Simulation summary

Hf2Ni12P7 (space group P-6, No. 174) | r²SCAN | per-atom electron population of the occupied Hf(5d) states 3.3 | DOS-weighted average of E − EF over occupied Hf 5d states -3.59 eV | per-atom electron population of the occupied Ni(3d) states 8.8 | DOS-weighted average of E − EF over occupied Ni 3d states -2.66 eV | per-atom electron population of the occupied P(3p) states 3.8 | DOS-weighted average of E − EF over occupied P 3p states -5.83 eV
Zr3Ni4Si2 (space group P-62m, No. 189) | r²SCAN | per-atom electron population of the occupied Zr(4d) states 3.2 | DOS-weighted average of E − EF over occupied Zr 4d states -2.53 eV | per-atom electron population of the occupied Ni(3d) states 8.8 | DOS-weighted average of E − EF over occupied Ni 3d states -2.11 eV | per-atom electron population of the occupied Si(3p) states 3.1 | DOS-weighted average of E − EF over occupied Si 3p states -3.17 eV
C17H13ClCuN2O6 (space group P-1) | r²SCAN+rVV10 | per-atom electron population of the occupied N(2p) states 3.5 | centroid of the occupied N 2p PDOS (E_VBM = 0) -5.19 eV | per-atom electron population of the occupied H(1s) states 0.7 | centroid of the occupied H 1s PDOS (E_VBM = 0) -6.24 eV | per-atom electron population of the occupied Cu(3d) states 9.3 | centroid of the occupied Cu 3d PDOS (E_VBM = 0) -2.25 eV
Fr3SbH2 (space group P-1, No. 2) | r²SCAN+rVV10 | per-atom electron population of the occupied Sb(5s) states 1.7 | centroid of the occupied Sb 5s PDOS (E_VBM = 0) -7.77 eV | per-atom electron population of the occupied Sb(5p) states 4.3 | centroid of the occupied Sb 5p PDOS (E_VBM = 0) -0.77 eV | per-atom electron population of the occupied H(1s) states 1.4 | centroid of the occupied H 1s PDOS (E_VBM = 0) -2.84 eV
K4Ac3PuS8 (space group R-3m, No. 166) | r²SCAN+rVV10 | per-atom electron population of the occupied Pu(5f) states 5.3 | centroid of the occupied Pu 5f PDOS (E_VBM = 0) -0.59 eV | per-atom electron population of the occupied S(3p) states 4.8 | centroid of the occupied S 3p PDOS (E_VBM = 0) -2.34 eV
ZrRhPtCu (space group Pmmm, No. 47) | r²SCAN | per-atom electron population of the occupied Cu(3d) states 9.7 | DOS-weighted average of E − EF over occupied Cu 3d states -3.47 eV
ScIn2Al (space group P4/mmm, No. 123) | r²SCAN | per-atom electron population of the occupied Sc(3d) states 2.1 | DOS-weighted average of E − EF over occupied Sc 3d states -1.93 eV | per-atom electron population of the occupied In(5s) states 1.1 | DOS-weighted average of E − EF over occupied In 5s states -6.13 eV | per-atom electron population of the occupied In(5p) states 2.2 | DOS-weighted average of E − EF over occupied In 5p states -3.73 eV
Sr3Ni6As4P2 (space group Immm, No. 71) | r²SCAN | per-atom electron population of the occupied Ni(3d) states 8.9 | DOS-weighted average of E − EF over occupied Ni 3d states -2.24 eV | per-atom electron population of the occupied As(4s) states 1.7 | DOS-weighted average of E − EF over occupied As 4s states -11.64 eV | per-atom electron population of the occupied As(4p) states 4.1 | DOS-weighted average of E − EF over occupied As 4p states -3.71 eV
Zr8Ga4CN3 (space group P-3m1, No. 164) | r²SCAN | per-atom electron population of the occupied C(2p) states 3.2 | DOS-weighted average of E − EF over occupied C 2p states -3.18 eV | per-atom electron population of the occupied N(2p) states 4.0 | DOS-weighted average of E − EF over occupied N 2p states -5.33 eV
LiBr3 (space group R-3m, No. 166) | r²SCAN+rVV10 | per-atom electron population of the occupied Br(4p) states 5.2 | centroid of the occupied Br 4p PDOS (E_VBM = 0) -2.16 eV
CuNi2F6 (space group P42/mnm, No. 136) | r²SCAN+U | per-atom electron population of the occupied Cu(3d) states 9.1 | centroid of the occupied Cu 3d PDOS (E_VBM = 0) -3.20 eV | per-atom electron population of the occupied Ni(3d) states 8.1 | centroid of the occupied Ni 3d PDOS (E_VBM = 0) -1.98 eV | per-atom electron population of the occupied F(2p) states 5.7 | centroid of the occupied F 2p PDOS (E_VBM = 0) -3.58 eV
CuGa (space group C2/m, No. 12) | r²SCAN | per-atom electron population of the occupied Cu(3d) states 9.7 | DOS-weighted average of E − EF over occupied Cu 3d states -3.69 eV | per-atom electron population of the occupied Ga(4s) states 1.2 | DOS-weighted average of E − EF over occupied Ga 4s states -6.83 eV | per-atom electron population of the occupied Ga(4p) states 2.4 | DOS-weighted average of E − EF over occupied Ga 4p states -4.21 eV
lead hexacyanoferrate(II) (Pb2Fe(CN)6) (space group P-3, No. 147) | r²SCAN+rVV10 | per-atom electron population of the occupied Pb(6s) states 1.9 | centroid of the occupied Pb 6s PDOS (E_VBM = 0) -5.84 eV | per-atom electron population of the occupied Pb(6p) states 1.0 | centroid of the occupied Pb 6p PDOS (E_VBM = 0) -4.08 eV | per-atom electron population of the occupied Fe(3d) states 6.8 | centroid of the occupied Fe 3d PDOS (E_VBM = 0) -1.55 eV
Ag6Au5Bi (space group Cmmm) | r²SCAN | per-atom electron population of the occupied Bi(6p) states 3.6 | DOS-weighted average of E − EF over occupied Bi 6p states -3.70 eV
CrPd5Cu2 (space group Pbam) | r²SCAN | per-atom electron population of the occupied Cr(3d) states 4.8 | DOS-weighted average of E − EF over occupied Cr 3d states -2.04 eV | per-atom electron population of the occupied Pd(4d) states 9.4 | DOS-weighted average of E − EF over occupied Pd 4d states -2.84 eV | per-atom electron population of the occupied Cu(3d) states 9.8 | DOS-weighted average of E − EF over occupied Cu 3d states -2.28 eV
LaMnC2 (space group Cc, No. 9) | r²SCAN | per-atom electron population of the occupied La(5d) states 2.0 | DOS-weighted average of E − EF over occupied La 5d states -3.39 eV | per-atom electron population of the occupied La(4f) states 0.2 | DOS-weighted average of E − EF over occupied La 4f states -2.15 eV | per-atom electron population of the occupied Mn(3d) states 5.5 | DOS-weighted average of E − EF over occupied Mn 3d states -2.81 eV